r²SCAN gives the (001) facet of tetragonal TiGeSb (space group P4/nmm) a specific surface energy of 0.89 J m-2.
PBE gives the (001) facet of tetragonal CsIr₂Si₂ (space group I4/mmm) a specific surface energy of 0.28 J m-2.
optB86b-vdW predicts that the (110) facet of monoclinic TlPb₂O₂Br₃ (space group C2/m) has a specific surface energy of 0.40 J m-2.
r²SCAN predicts that the (01-12) facet of trigonal ScAl₃SiC₄ (space group P3m1) (remark: may be polar) has a specific surface energy of 2.00 J m-2.
r²SCAN+rVV10 predicts that the (100) facet of cubic CaSn₃ (space group Pm-3m) has a specific surface energy of 0.69 J m-2.
r²SCAN+rVV10 predicts that the (111) facet of cubic LaZrRh₂ (space group Pm-3m) has a specific surface energy of 1.48 J m-2.
r²SCAN+rVV10 predicts that the (0001) facet of rhombohedral Zr₃Pb₂C₂ (space group R-3m) has a specific surface energy of 0.47 J m-2.
r²SCAN gives the (0001) facet of rhombohedral Ti₄Cd₅N₃ (space group R3m) a specific surface energy of 0.36 J m-2.